First-principles data

Ba3Sr4O7 (barium strontium oxide) (Immm, no. 71), (107) face, O termination above Ba3Sr4O5, from the bulk band edges by HSE => electron affinity 0.14 eV
Li2Ag4P6O18·2H2O (100) surface (P-1, no. 2), AgO2 termination above H by r²SCAN => surface energy 0.31 J/m2
Ba4P2O (112) surface (I4/mmm, no. 139), a half layer of O termination above P, from the bulk band edges by HSE => ionization energy 3.29 eV
SbAsTeSe2 (R3m, no. 160), N on the Se site, 3a site, fractional coordinates 0, 0, 0.39, growth limit where the defect forms most readily by r²SCAN+rVV10 with HSE06 band edges => formation energy with Fermi level at valence band top (charge 0) 2.85 eV, formation energy with Fermi level at valence band top (charge -1) 2.85 eV
TlDySe2 (thallium dysprosium selenide) (R-3m, no. 166), Tl antisite on the Se site, at the defect's most favorable μ limit by r²SCAN+rVV10 with HSE06 band edges (remark: further charges may be stable) => formation energy with Fermi level at valence band top (charge +3) 1.71 eV, formation energy with Fermi level at valence band top (charge +2) 1.85 eV, formation energy with Fermi level at valence band top (charge +1) 2.15 eV, formation energy with Fermi level at valence band top (charge 0) 2.61 eV, formation energy with Fermi level at valence band top (charge -1) 3.56 eV, formation energy with Fermi level at valence band top (charge -2) 4.60 eV
cubic yttrium sesquioxide, F on the O site by DD-RSH-CAM (remark: further charges may be stable) => zero phonon line (hole capture at charge 0) 6.09 eV, relaxation energy (hole capture at charge 0) 1.25 eV, mean phonon energy (hole capture at charge 0) 52 meV, lower bound on the Huang Rhys factor (hole capture at charge 0) 24.2, classical barrier to nonradiative capture (hole capture at charge 0) 4.72 eV, emission peak if radiative (hole capture at charge 0) 4.85 eV
FeN (iron mononitride) (F-43m, no. 216), (111) face, Fe termination above N by r²SCAN => work function 4.38 eV
Ba2SnTe2Se2 (10-1) surface (P2_1/m, no. 11), Ba termination above Te by r²SCAN+rVV10 => outer atoms move out from slab middle (Ba) -0.25 Å
4H-carborundum, Al–N defect pair (Al_Si–N_C) by r²SCAN => lowest energy found relative to the nearest pair (charge 0, 3.61 Å apart) 0.67 eV
Ruddlesden-Popper Sr2HfO4 (I4/mmm, no. 139), Li on the Sr site, at the defect's most favorable μ limit by r²SCAN with HSE06 band edges (remark: The perfect crystal gains by a distortion that a defect or a carrier set off in another calculation, so it is probably unstable at 0 K, and these numbers are for the undistorted form) => formation energy with Fermi level at valence band top (charge +1) 1.24 eV, formation energy with Fermi level at valence band top (charge 0) 1.78 eV, formation energy with Fermi level at valence band top (charge -1) 2.92 eV
Mg2SeS (R-3m), S and Se on each other's sites, charge: 0 by r²SCAN => energy to exchange two nearby atoms 0.01 eV
Mg3HgO4 (magnesium mercury oxide) (Cmmm, no. 65), O-site vacancy, Wyckoff position 4h (0.22, 0, 0.5) by DD-RSH-CAM (remark: further charges may be stable) => transition level above valence band (+2/0) 1.94 eV, transition level below conduction band (+2/0) 1.37 eV
huntite-type yttrium gallium borate (11-23) surface, O termination above 2 O, from the bulk band edges by r²SCAN => electron affinity 1.97 eV
AcHICl (R3m, no. 160) by HSE => computed layer band gap 5.01 eV
211 MAX phase Ti2AlC, single silver impurity atom by r²SCAN (remark: it replaces Al; with a chemical potential of -0.83 eV for the replaced atom) => heat of solution from its element 0.57 eV
C6H8Ag2N4O6S (1-11) surface (P-1, no. 2), Ag (out of AgC2HSO) termination above HN (out of HNO), O, CN, O (out of HNO), C2HSO (out of AgC2HSO) and 2 H, from the bulk band edges by HSE => electron affinity 3.85 eV
BiOS (I4/mmm), (103) surface, ending in O over S by r²SCAN+rVV10 => filled surface states above valence top 0.11 eV, tensile surface stress averaged over directions 0.8 N/m
Y3Co3Al (Cmcm), (100) surface, ending in Y3Co3Al over Y3Co3Al by r²SCAN => surface energy 1.46 J/m2
Pb4ZrTi3O12 (PZT 25/75) (I4mm, no. 107), (100) face, ZrTi3O8 termination above Pb4O4, from the bulk band edges by r²SCAN => electron affinity 3.19 eV
SrCaO2 (strontium calcium oxide) (I4_1/amd, no. 141), (101) face, SrO termination above CaO, from the bulk band edges by r²SCAN => electron affinity -0.37 eV
RbDyS2 (rubidium dysprosium sulfide) (R-3m, no. 166), Ba on the Rb site by HSE (remark: 4f levels left out) => transition level above valence band (+1/0) 3.13 eV, transition level below conduction band (+1/0) 0.06 eV
MgCd2ZnTe4 (I-4), (001) surface, ending in Mg (out of MgCd) over 2 Te, from the bulk band edges by HSE => electron affinity 4.65 eV
Ca4Bi1.467As0.533O (I4/mmm, no. 139), random solid solution by HSE => computed band gap 1.56 eV
ScAg0.778Mn0.222Ge (P-62m, no. 189), random solid solution by r²SCAN => mixing energy 10.0 meV/atom, interaction parameter 0.174 eV per shared site, density 6.51 g/cm³, volume above Vegard's law 0.3 %